Crystal & Case & Functional & Remark & Result \\
\hline
polar orthorhombic (Pca21) ZrO2 with La on 6.25% of the cation sites and Ta on 6.25% of the cation sites & clamped to the polar phase's (001) plane at +2% biaxial strain, in its own lowest orientation, one quasi-random Zr28La2Ta2O64 cell & r2SCAN+rVV10 & - & average Bader charge per La atom 2.16 e; average Bader charge per Zr atom 2.69 e; average Bader charge per Ta atom 3.02 e; average Bader charge per O atom -1.34 e \\
polar orthorhombic HfO$_2$ (space group Pca2_1) with 3.12% of the cations replaced by La and 3.12% by P & relaxed lattice parameters and positions (zero stress), one Hf$_{30}$LaPO$_{64}$ SQS, no configurational averaging & r2SCAN+rVV10 & - & average Bader charge per La atom 2.15 e; average Bader charge per Hf atom 2.73 e; average Bader charge per P atom 3.83 e; average Bader charge per O atom -1.37 e \\
antipolar orthorhombic (Pbca) ZrO2 with La on 6.25% of the cation sites and Mo on 3.12% of the cation sites & stress-free, one quasi-random Zr29La2MoO64 cell & r2SCAN+rVV10 & - & average Bader charge per La atom 2.15 e; average Bader charge per Zr atom 2.69 e; average Bader charge per Mo atom 2.85 e; average Bader charge per O atom -1.33 e \\
tetragonal (P42/nmc) ZrO2 with La on 9.38% of the cation sites and V on 9.38% of the cation sites & stress-free, one quasi-random Zr26La3V3O64 cell & r2SCAN+rVV10 & the tetragonal cell is distorted, and is tetragonal only on average & average Bader charge per La atom 2.16 e; average Bader charge per Zr atom 2.69 e; average Bader charge per V atom 2.32 e; average Bader charge per O atom -1.30 e \\